Q: What does r²SCAN+rVV10 give for monoclinic ZrO2, space group P21/c, with Ba on 6.25% and Ta on 12.5% of cation sites (cell and ions relaxed to zero stress, single Zr26Ta4Ba2O64 SQS cell)?
A: The effective coordination number of O is 3.2 and the mean bond length around O is 2.128 Å.

Q: What does r²SCAN+rVV10 give for rocksalt-structured ZnO with 16.7% of its cation sites taken by Li and 16.7% by Al (cell and ions relaxed to zero stress, single Zn32Li8Al8O48 SQS cell)?
A: The effective coordination number of O is 5.6 and the mean bond length around O is 2.065 Å.

Q: What does r²SCAN+rVV10 give for antipolar orthorhombic (Pbca) ZrO2 with Sc on 9.38% of the cation sites and V on 9.38% of the cation sites (stress-free, one quasi-random Zr26Sc3V3O64 cell)?
A: The effective coordination number of O is 3.3 and the mean bond length around O is 2.105 Å.

Task: estimate the r²SCAN+rVV10 result for Mg-Ta co-doped Pbcn HfO2 (6.25 cat.% Mg, 12.5 cat.% Ta) (cell and ions relaxed to zero stress, single Hf26Ta4Mg2O64 SQS cell).
Answer: effective coordination number of O 2.9 and mean bond length around O 2.063 Å

Q: What does r²SCAN+rVV10 give for zinc blende ZnO co-doped with 25% Li and 25% In on the cation sites (cell and ions relaxed to zero stress, single Zn24Li12In12O48 SQS cell)?
A: The effective coordination number of O is 3.9 and the mean bond length around O is 1.995 Å.

Q: What does r²SCAN+rVV10 give for Pca2₁ HfO2 with Y on 6.25% and Nb on 6.25% of the cation sites (epitaxially strained to the (001) plane of the polar phase at -2% biaxial strain, in its own lowest-energy orientation, single Hf28Y2Nb2O64 SQS)?
A: The effective coordination number of O is 3.4 and the mean bond length around O is 2.126 Å.

Q: What does r²SCAN+rVV10 give for thulium-doped Hf0.5Zr0.5O2, monoclinic P21/c polymorph, 6.25% cation-site substitution, 1.56% of O sites vacant as compensation (cell and ions relaxed to zero stress, single Hf15Zr15Tm2O63 SQS cell)?
A: The effective coordination number of O is 3.4 and the mean bond length around O is 2.136 Å.

Task: estimate the r²SCAN+rVV10 result for vacancy-compensated Ba-doped Hf0.5Zr0.5O2 in the antipolar Pbca structure, 3.12% Ba on cation sites, 1.56% V_O on O sites (epitaxially strained to the (111) plane of the polar phase at -1% biaxial strain, in its own lowest-energy orientation, single Zr16Hf15BaO63 SQS).
Answer: effective coordination number of O 3.3 and mean bond length around O 2.132 Å

Q: What does r²SCAN+rVV10 give for antipolar Pbca-HfO2 with 9.38% of the host cations replaced by lanthanum and 9.38% by phosphorus (cell and ions relaxed to zero stress, single Hf26La3P3O64 SQS cell)?
A: The effective coordination number of O is 2.7 and the mean bond length around O is 2.022 Å.

Task: estimate the r²SCAN+rVV10 result for rocksalt-structured ZnO with 4.17% of its cation sites taken by Li and 4.17% by Y (cell and ions relaxed to zero stress, single Zn44Li2Y2O48 SQS cell).
Answer: effective coordination number of O 5.9 and mean bond length around O 2.134 Å

Task: estimate the r²SCAN+rVV10 result for polar orthorhombic Hf0.5Zr0.5O2 (space group 29) with cation-site Er at 6.25% and compensating O vacancies on 1.56% of the O sublattice (epitaxially strained to the (111) plane of the polar phase at -2% biaxial strain, in its own lowest-energy orientation, single Hf15Zr15Er2O63 SQS).
Answer: effective coordination number of O 3.4 and mean bond length around O 2.126 Å

Task: estimate the r²SCAN+rVV10 result for orthorhombic antipolar Hf0.5Zr0.5O2 (space group No. 61, Pbca) containing cerium on 12.5% of its cation sites (epitaxially strained to the (001) plane of the polar phase at +2% biaxial strain, in its own lowest-energy orientation, single Hf14Zr14Ce4O64 SQS).
Answer: effective coordination number of O 3.4 and mean bond length around O 2.169 Å